Compound  Symmetry  System  Method  Remark  Result
scandium nickel gallium silicide (Sc3NiGa3Si2)  P31m  neutral vacant Sc site, 27-atom cell  r²SCAN  -  mean outward shift of the defect site's first shell of neighbours -0.034 Å; largest shift of a host atom 0.072 Å
yttrium scandium indium nitride (Y2Sc3InN6)  Pm  Ga substituting for Sc (site 1 of 3), 1 in 6  HSE06  -  computed widest gap near the Fermi level 1.895 eV; computed gap between filled and empty levels 1.895 eV
Co3Cu2 intermetallic  R-3m  (10-11) slab, 4.3 Å film  optB88-vdW  doubtful: it includes the strain energy of another functional's geometry  surface energy 2.48 J/m²
Ta5Co  Cmmm  -  HSE12  -  density of states within about 0.2 eV of the Fermi level 0.658 states/eV per atom
indium gallium aluminum arsenide (In2GaAl2As5)  C2  (100) slab, 4.6 Å film  HSE06  -  electron affinity 4.92 eV
Sc3Cu3SiGe2  P-62m  (10-10) slab, 11.1 Å film  r²SCAN  -  mean distance to the nearest neighbour 2.568 Å; distance between the film's outermost nuclei 10.11 Å; shortest distance between two atoms 2.438 Å
palladium silver gallium fluoride (PdAg2GaF6)  P-1  neutral interstitial He atom, 30-atom cell, from the pure elements  r2SCAN+SOC  doubtful: it includes the strain energy of another functional's geometry  defect formation energy 0.68 eV
Cd2SSe  Pmmn  (010) slab, 11.0 Å film  HSE06  -  computed band gap 0.87 eV
YSc3C2S2  P3m1  neutral vacant S site (next to 6 Sc), 32-atom cell  HSE06  -  computed gap between filled and empty levels 0.000 eV
Ge2TiSiO8  Pmmm  -  PBEsol  -  hole mass (harmonic mean over directions) 1.521 m_e; energy of mixing from GeSiO4 and GeTiO4 in the Pmmm structure 10.64 meV/atom
palladium telluride (Pd3Te2)  Cmcm  (100) slab, 5.8 Å film  BEEF-vdW  -  work function 4.82 eV
tin sulfide (Sn5S6)  C2/m  (010) slab, 11.2 Å film  r²SCAN  -  electron affinity 4.34 eV
La3ScO  Pm-3m  neutral La vacancy, 35-atom cell, from the pure elements  PBEsol  -  defect formation energy 2.38 eV
CaAuAl2  Cmcm  -  PBEsol  -  elastic Debye temperature 336.7 K
Ga5P4Sb  Cm  neutral vacant P site (site 3 of 4), 30-atom cell, from the pure elements  LDA  doubtful: it includes the strain energy of another functional's geometry  defect formation energy 3.42 eV
lanthanum rhodium aluminum germanide (La2Rh4AlGe3)  P-4m2  neutral vacant Ge site (4-fold site), 30-atom cell, from the pure elements  r²SCAN  -  defect formation energy 1.83 eV